Computed values

- hexagonal CaMg₆La (space group P6̄m2): DFT (PBEsol) formation energy per atom -0.1 eV per atom
- rhombohedral Cd₃Hg₂S₄Te (space group R3m): PET-MAD-S 1.6 (machine-learned potential) formation energy per atom -0.5 eV per atom
- rhombohedral Hg₂Zn₃S₅ (space group R3m): PET-OMat-S (machine-learned potential) formation energy per atom -0.5 eV per atom
- triclinic CuAgSe₄O₁₀ (space group P1̄): rVV10 formation energy per atom -0.7 eV per atom
- hexagonal Mg₂ZnO₃ (space group P6̄m2): SCAN+rVV10 formation energy per atom -2.6 eV per atom
- In2Ga2SbAs3 (space group Cm): r2SCAN+SOC formation energy per atom -0.4 eV per atom
- tetragonal TiTa₂Mo₅ (space group I4/mmm): PET-OMat-S (machine-learned potential) formation energy per atom -0.1 eV per atom
- Zn5SSe3Te (space group Imm2): AM05 (remark: doubtful: it includes the strain energy of another functional's geometry) formation energy per atom -0.5 eV per atom